Computed values

At the RPBE level, the (0001) face of HfV2Ru5Ge2 in R-3m, rhombohedral (remark: on the Hf side of (0001), nearest to Hf) shows a DFT-RPBE energy of side-by-side N2 dissociation products of -2.01 eV.
At the RPBE level, the (0001) face of V3ReRu4Ge2 in R-3m, rhombohedral (remark: on the Ru side of (0001), nearest to V) shows a DFT-RPBE energy of side-by-side N2 dissociation products of -0.91 eV.
According to RPBE, the (31-1) face of W4TcP5 in C2, monoclinic (remark: on the W4Tc side of (31−1), nearest to W) has a DFT-RPBE energy of side-by-side N2 dissociation products of -0.66 eV.
At the RPBE level, the (11-20) surface of TiV2Ru5Ge2 in R3m (remark: on (11−20), nearest to V) shows a DFT-RPBE energy of side-by-side N2 dissociation products of -1.69 eV.
According to RPBE, the (111) face of ThOs2B2 in Fddd, orthorhombic (remark: on (111), nearest to B and Os) has a DFT-RPBE energy of side-by-side N2 dissociation products of -0.99 eV.
At the RPBE level, the (101) face of ThOsSi in Pnma, orthorhombic (remark: on (101), nearest to Os and Si) shows a DFT-RPBE energy of side-by-side N2 dissociation products of -0.47 eV.